Computed values

V_O in amorphous In-Ga-Zn-O (In:Ga:Zn = 3:2:1 at. ratio), mean of 3 O sites, each with 1 In + 2 Ga nearest neighbours / HSE06 (remark: a learned potential made the glass; not checked against measurements; the RPA puts such levels lower in energy; some of its traps are shallow in r2SCAN, and may ionise in a larger cell) / charge-state transition level (0/2+) under the CBM -0.50 eV / E_CBM − E(+2/0) with both charge states at the same site -0.47 eV
N on O's site in amorphous In-Ga-Zn oxide (In:Ga:Zn = 1:4:1), at an O site originally bonded to Zn at 1.96 Å, Zn at 1.98 Å, Ga at 2.02 Å, In at 2.17 Å / DD-PBE0 (remark: a learned potential made the glass; not checked against measurements, and a related check on crystals missed; one site in one model; includes a lasting rearrangement of the glass) / charge-state transition level (−/+) under the CBM 1.48 eV / charge-state transition level (−/+) referenced to the VBM 2.66 eV
N on O's site in amorphous In-Ga-Zn oxide (In:Ga:Zn = 3:1:2), at an O site originally bonded to Ga at 1.80 Å, In at 2.07 Å, In at 2.24 Å / r²SCAN (remark: a learned potential made the glass; not checked against measurements, and a related check on crystals missed; a single hole may be bound too weakly; one site in one model) / charge-state transition level (0/+) under the CBM 0.09 eV / charge-state transition level (−/0) under the CBM 0.19 eV / charge-state transition level (0/+) referenced to the VBM 1.06 eV / charge-state transition level (−/0) referenced to the VBM 0.95 eV
N on O's site in amorphous InGaZnO4, at an O site originally bonded to Ga at 1.89 Å, Zn at 1.95 Å, In at 2.12 Å / DD-PBE0 (remark: a learned potential made the glass; not checked against measurements, and a related check on crystals missed; a single hole may be bound too weakly; one site in one model) / charge-state transition level (−/0) under the CBM 1.29 eV / charge-state transition level (−/0) referenced to the VBM 2.06 eV
N on O's site in amorphous In-Ga-Zn oxide (In:Ga:Zn = 2:1:2), at an O site originally bonded to Zn at 1.98 Å, In at 2.08 Å, In at 2.09 Å / DD-PBE0 (remark: a learned potential made the glass; not checked against measurements, and a related check on crystals missed; a single hole may be bound too weakly; one site in one model) / charge-state transition level (0/+) under the CBM 1.28 eV / charge-state transition level (−/0) under the CBM 0.87 eV / charge-state transition level (0/+) referenced to the VBM 1.79 eV / charge-state transition level (−/0) referenced to the VBM 2.20 eV
interstitial O in amorphous In-Zn oxide (In:Zn = 1:1), at a site where it rests at charge 0 as a peroxide ion, with O bonded to Zn at 2.16 Å, In at 2.18 Å, In at 2.30 Å, and O bonded to Zn at 2.16 Å, In at 2.16 Å, In at 2.39 Å / HISS (remark: a learned potential made the glass; not checked against measurements, and a related check on crystals missed; one site in one model) / charge-state transition level (2−/0) under the CBM 1.09 eV / charge-state transition level (2−/0) referenced to the VBM 1.86 eV
V_O in amorphous In-Ga-Zn-O (In:Ga:Zn = 2:3:1 at. ratio), sample #1, 174 atoms / HSE06 (remark: a learned potential made the glass; not checked against measurements; the RPA puts such levels lower in energy) / energy separation EC − ET for the +2/0 transition between the lowest-energy sites of the two charge states -0.24 eV
N on O's site in amorphous In-Zn oxide (In:Zn = 5:1), at an O site originally bonded to In at 2.09 Å, In at 2.14 Å, In at 2.19 Å / HISS (remark: a learned potential made the glass; not checked against measurements, and a related check on crystals missed; a single hole may be bound too weakly; one site in one model) / charge-state transition level (0/+) under the CBM 0.04 eV / charge-state transition level (−/0) under the CBM 0.16 eV / charge-state transition level (0/+) referenced to the VBM 2.72 eV / charge-state transition level (−/0) referenced to the VBM 2.60 eV
V_O in a-In-Zn-O (In:Zn = 1:5), averaged across sites / HSE06 (relaxed in HSE06) (remark: a learned potential made the glass; not checked against measurements; the RPA puts such levels lower in energy; some of its traps are shallow in r2SCAN, and may ionise in a larger cell) / charge-state transition level (0/2+) under the CBM -0.38 eV / E_CBM − ε(+2/0), with any energy-lowering hop made in each charge state -0.46 eV / E_CBM − E(+2/0) with both charge states at the same site -0.16 eV
interstitial H in amorphous In-Ga-Zn-O with an In:Ga:Zn atomic ratio of 3:1:1, averaged across sites / r²SCAN (remark: a learned potential made the glass; not checked against measurements; the RPA puts such levels lower in energy; some of its traps are shallow in r2SCAN, and may ionise in a larger cell) / charge-state transition level (−/+) under the CBM -1.09 eV / E_CBM − ε(+1/-1), with any energy-lowering hop made in each charge state -1.09 eV
oxygen interstitial (O_i) in amorphous Ga2O3, averaged across sites / HISS (remark: a learned potential made the glass; not checked against measurements, and a related check on crystals missed) / charge-state transition level (2−/0) under the CBM 2.09 eV / charge-state transition level (2−/0) referenced to the VBM 2.52 eV
O interstitial in an amorphous Ga-Zn mixed oxide (Ga:Zn = 2:1 by moles of metal), where the defect of charge 0 is a peroxide species, each O coordinated to Ga and Zn, the first at 1.89 and 2.22 Å, the second at 1.86 and 2.05 Å, respectively / r²SCAN (remark: a learned potential made the glass; not checked against measurements, and a related check on crystals missed; the RPA puts such levels lower in energy; one site in one model) / charge-state transition level (2−/0) under the CBM 1.45 eV
N on O's site in amorphous In-Ga-Zn oxide (In:Ga:Zn = 2:1:1), mean over sites / r²SCAN (remark: a learned potential made the glass; not checked against measurements, and a related check on crystals missed; the RPA puts such levels lower in energy) / charge-state transition level (−/+) under the CBM 0.59 eV
N on O's site in amorphous In-Ga oxide (In:Ga = 1:5), at an O site originally bonded to Ga at 1.84 Å, Ga at 1.84 Å, Ga at 1.92 Å / HSE06 (remark: a learned potential made the glass; not checked against measurements, and a related check on crystals missed; the RPA puts such levels lower in energy; one site in one model; includes a lasting rearrangement of the glass) / charge-state transition level (−/+) under the CBM 1.04 eV
Cl_O in amorphous Ga-Zn oxide (Ga:Zn = 1:1), on O site, pre-defect bond distances to Ga/Zn/Zn = 1.79/1.90/1.95 Å / r²SCAN (remark: a learned potential made the glass; not checked against measurements; one site in one model; the ion has left its site, so it's more like an interstitial near a neutral vacancy) / charge-state transition level (−/+) under the CBM 0.04 eV
interstitial H in amorphous In-Ga-Zn-O with an In:Ga:Zn atomic ratio of 4:2:3, sample #1, 168 atoms / DD-PBE0 (remark: a learned potential made the glass; not checked against measurements) / E_CBM − ε(+1/-1) for the lowest-energy site at each q (hydride only at q = -1) -0.74 eV / energy separation EC − ET for the +1/-1 transition between the lowest-energy sites of the two charge states -0.69 eV